scalar-relativistic CCSD(T) run on an isolated pair of neutral F and Nb atoms, lowest electronic state found, spin-unrestricted (remark: unlike r2SCAN's) finished: N↑ − N↓ at 0.7 Å separation = 0.00, N↑ − N↓ at 1.1 Å separation = 2, N↑ − N↓ at 1.2 Å separation = 2, N↑ − N↓ at 1.5 Å separation = 2
r2SCAN meta-GGA run on amorphous In-Ga-Zn-O (In:Ga:Zn = 2:1:3), O atom (bonded to 1 In and 3 Zn; 3.06 Å from the defect) at interstitial H (charge -1; as a hydroxyl; nearest metals Zn at 2.3 Å, Zn at 2.4 Å, Zn at 2.5 Å, In at 2.5 Å and Zn at 2.7 Å) (remark: not checked against measurements; a learned potential made the glass; it may ionize in a larger cell; metals trap two of the electrons, and in HSE06 such forms are almost never as stable as charge +1; includes a lasting rearrangement of the glass; without the cell's charged background, about 0.2 eV higher per unit of positive charge; with the core hole its sign may differ) finished: initial-state O 1s core-level binding energy shift relative to the O average in the defect-free film = -0.01 eV, initial-state O 1s core-level binding energy shift relative to the same atom in the defect-free structure = 0.26 eV
r2SCAN+rVV10 run on scandium- and fluorine-doped tetragonal HfO2 (space group P42/nmc) with Sc on 6.25% of the cation sites and F on 3.12% of the anion sites, stress-free, one quasi-random Hf30Sc2O62F2 cell finished: effective coordination number of scandium = 6.2, mean bond distance of Sc to its bonded neighbours = 2.109 Å, effective coordination number of hafnium = 6.6, mean bond distance of Hf to its bonded neighbours = 2.133 Å, effective coordination number of oxygen = 3.3, mean bond distance of O to its bonded neighbours = 2.132 Å
r2SCAN meta-GGA run on N on O's site in a stack of amorphous HfO2 between Ti3AlC(001) electrodes, 1.6 Å from the electrode's outer plane at interface 1, at a site bonded to 1 Al + 2 Hf, 7.2×10¹³ per cm² (remark: one site in one model) finished: defect-induced gain in Bader electrons of the electrode = -0.39, nearest-neighbor distance of the N atom, to Al = 1.84 Å, net Bader charge of the N atom = -1.97 e
rev-vdW-DF2 run on the reaction CO2* → CO* + O* on Ir(111) finished: stretched O-C bond length in the TS geometry (bond breaking) = 1.76 Å, magnitude of the TS imaginary frequency with the slab atoms held fixed = 382 cm⁻¹, net Bader charge of the adsorbate at the transition state = -0.71 e, zero-point energy correction to the forward activation energy = -0.06 eV
HSE06 ΔSCF run on Hf0.5Zr0.5O2/SiO2 on Si(001), Si atom (bonded to 4 O at 1.62 to 1.64 Å; 2.4 Å into the amorphous SiO2 from the Si/SiO2 interface at the channel's lower face) in a stack (remark: atoms' shifts narrowly missed their lab check; one small model of the interface; the frozen core made Si's shifts 12% too large in test molecules; includes this model's interface dipole) finished: ΔBE(Si 2p) vs. the mean in the Si interior = 3.88 eV
r2SCAN+rVV10 run on 4-layer stack of InSe in AbbA BccB AbbA BaaB stacking, sites lettered from the bottom, anions in capitals (remark: not checked against measurements) finished: wavefunction weight on layer 1 from the bottom at the conduction band edge E_c = 20 %, wavefunction weight on layer 2 from the bottom at the conduction band edge E_c = 32 %, wavefunction weight on layer 3 from the bottom at the conduction band edge E_c = 30 %, wavefunction weight on layer 4 from the bottom at the conduction band edge E_c = 19 %
scalar-relativistic r2SCAN run on isolated system of one neutral manganese atom and one neutral molybdenum atom, lowest electronic state found, classical scattering by the repulsive part of the potential, Mo striking Mn at rest, by laboratory energy (remark: not checked against measurements) finished: S_n at 275 eV = 446 eV Å², S_n at 824 eV = 882 eV Å², S_n at 2747 eV = 1710 eV Å², S_n at 8240 eV = 2690 eV Å²
r2SCAN meta-GGA run on low-density amorphous InGaZnO4 (5.24 g/cm³), In atom (bonded to 5 O; 3.69 Å from the defect) at interstitial H (charge +1; as a hydroxyl; nearest metals In at 2.6 Å, In at 2.7 Å, In at 2.7 Å, Zn at 2.7 Å and Zn at 3.6 Å) (remark: not checked against measurements; a learned potential made the glass; without the cell's charged background, about 0.2 eV higher per unit of positive charge; with the core hole its sign may differ) finished: initial-state In 1s core-level binding energy shift relative to the In average in the defect-free film = 0.39 eV, initial-state In 1s core-level binding energy shift relative to the same atom in the defect-free structure = 0.02 eV
r2SCAN meta-GGA run on zinc-blende indium monophosphide, defect pair of phosphorus-site oxygen and phosphorus-site nitrogen (O_{P}–N_{P}), charge 0, Cs symmetry, local vibrational mode: the 2nd highest of 6 finished: harmonic ¹⁴N → ¹⁵N isotope shift for the defect N atom = -14.1 cm⁻¹
r2SCAN on rescaled PBEsol geometries run on Co (cobalt metal) [P63/mmc], decohesion between adjacent (10-10) planes, cut between atomic planes 1.42 Å apart (remark: not checked against measurements) finished: ideal work of separation to form two surfaces relaxed with (1×1) periodicity = 4.72 J/m2, sum of the unrelaxed surface energies of the two cleavage faces (γ_1 + γ_2) = 4.80 J/m2, σ_max of the rigid traction–separation curve (estimated at the PBEsol peak position) = 32.0 GPa
PBE0-D3(BJ)/SMD//B3LYP-D4 run on the aqueous reaction HF + Si(GeH3)2(OSiH3)2 → SiF(GeH3)(OSiH3)2 + GeH4, undissociated molecules at 1 mol/L in pure water, no explicit solvent (remark: checked against only a few measurements; the continuum hydrates HF too weakly) finished: G(products) − G(reactants) at 25 °C = -126.3 kJ/mol